According to PBEsol, oxygen as an interstitial impurity at the asymmetric 35.4° Σ27 boundary (1 -4 1)∥(-11 -4 5) of bcc molybdenum (site ranked 27 of 87 from the most stable by a learned potential, 0.79 solute atoms per nm²) (remark: not checked against measurements) has a segregation energy E_seg, referenced to the lowest-energy site in bulk Mo (negative means segregation is favorable) of -1.94 eV.